Computed values

Crystal & Symmetry & System & Functional & Result \\
\hline
Co$_2$FeNi$_2$Pt$_3$(110) & P4mm, #99 & slab thickness = 9.4 Å & SOGGA & density of states N(E) averaged over approximately E$_F$ ± 0.2 eV 1.305 states/eV per atom; spin polarization near the Fermi level -62.40 %; maximum local spin moment 3.016 μ_B \\
S$_3$Zr$_2$(010) & C2/m, #12 & slab thickness = 10.7 Å & r2SCAN+SOC & density of states N(E) averaged over approximately E$_F$ ± 0.2 eV 0.462 states/eV per atom \\
FTi & R$\bar{3}$m, #166 & nanosheet, 4-layer & LDA & density of states N(E) averaged over approximately E$_F$ ± 0.2 eV 0.340 states/eV per atom \\
AuPtTi(001) & P4/nmm, #129 & slab thickness = 8.5 Å & r²SCAN & density of states N(E) averaged over approximately E$_F$ ± 0.2 eV 0.904 states/eV per atom \\